Compound, Space group, System, Theory, Remark, Result
Zr₆RuIn₂, No. 189, -, PET-MAD-S 1.6 (machine-learned potential), -, cell volume per atom 22.0 Å³ per atom
TaMo3Se6Te2, P-6m2, -, r2SCAN, doubtful: it includes the strain energy of another functional's geometry, formation energy per atom -0.60 eV/atom
BaPdIn, P-62m, "(10-10) surface, 13.4 Å film", r2SCAN+D3(BJ), doubtful, density of states N(E) averaged over approximately EF ± 0.2 eV 0.546 states/eV per atom
NaMoTl₂F₆, No. 225, "zinc-for-thallium substitution, 1 in every 8 substituted", optB88-vdW, -, net μ_spin per cell 11 μ_B; largest on-site spin moment 2.164 μ_B
Ru₂Te₃, No. 148, -, PBEsol, -, elastic modulus C33 120.9 GPa; elastic modulus C44 34.74 GPa; ν (Hill average) 0.405; polycrystalline P-wave velocity 3.481 km/s; transverse elastic wave velocity in the polycrystal 1.392 km/s; ΘD (elastic) 167.9 K
RhAuCu₂, No. 123, -, TM, doubtful: it includes the strain energy of another functional's geometry, formation energy per atom 0.06 eV/atom
La₄AsTe₃(101̄0) surface, No. 166, film 3.8 angstroms in thickness, r2SCAN, -, work function φ 3.01 eV
Nb7Mo, I4/mmm, "Re substituting for Mo, 1 in 4", r2SCAN, -, ΔE_sub -0.70 eV
Mn₅Co(101̄0) surface, No. 189, film 3.7 angstroms in thickness, PBEsol+SOC, doubtful, E_surf 3.49 J m-2
scandium oxyiodide, -, "fluorine-for-oxygen substitution (site 2 of 2) in a sheet, 1 in every 8 substituted", HSE06, doubtful, work function φ 3.12 eV
TiCo₂Al₅, No. 139, "ruthenium-for-cobalt substitution, 1 in every 8 substituted", HSE06, -, ΔE_sub -0.65 eV
silicon carbide, No. 156, "chlorine-for-carbon substitution (site 2 of 5), 1 in every 20 substituted", PBEsol+D3(BJ), doubtful: it includes the strain energy of another functional's geometry, ΔE_sub 3.68 eV
Hf₃Zr₂Ti₂N₇(001) surface, No. 12, film 13.9 angstroms in thickness, HSE06, -, calculated Eg 0.00 eV
Ru₅Pt₄, No. 139, "copper-for-platinum substitution, 1 in every 12 substituted", r2SCAN, -, density of states N(E) averaged over approximately EF ± 0.4 eV 0.957 states/eV per atom
BiSbV₂O₈, No. 82, -, TM, -, cell volume per atom 12.3 Å³ per atom
TiTa₄W₅, No. 123, -, EAM (force field), -, G_VRH 101.8 GPa; Hill-averaged Young's modulus 266.6 GPa; elastic modulus C11 340.1 GPa; elastic modulus C12 181.6 GPa; elastic modulus C13 179.9 GPa; elastic modulus C33 335.7 GPa
WMo3P6As2, Cm, -, r2SCAN, -, density of states N(E) averaged over approximately EF ± 0.4 eV 0.178 states/eV per atom
Ti₃Mo₅(010) surface, No. 12, film 11.2 angstroms in thickness, SevenNet-l3i5 (machine-learned potential), -, E_surf 2.18 J m-2
rock-salt thulium arsenide(110) surface, -, film 6.1 angstroms in thickness, PBEsol+SOC, -, work function φ 3.86 eV
K₂NaBi, No. 194, "neutral potassium vacancy, 32-site supercell, all Δμ = 0 relative to the elemental phases", r2SCAN+rVV10, -, formation enthalpy 1.44 eV
HfSSe, -, "neutral selenium antisite on the hafnium site (next to 2 S and 4 Se) in a sheet, simulation box of 36 atoms", PBEsol, -, conduction band minimum below the vacuum level 5.09 eV
CaFeSn₃, No. 107, -, PBEsol+DMFT, -, long-time d-shell moment in the paramagnet (maximum over sites) 0.972 μ_B; max. instantaneous d moment 1.944 μ_B
SrAu₂Ga₂, No. 129, "neutral gold vacancy (4-fold site), simulation box of 30 atoms", HSEsol, -, density of states N(E) averaged over approximately EF ± 0.4 eV 0.393 states/eV per atom
Bi₅S₇, No. 12, "neutral bismuth vacancy (site 1 of 3), simulation box of 36 atoms", BLYP, -, density of states N(E) averaged over approximately EF ± 0.4 eV 0.021 states/eV per atom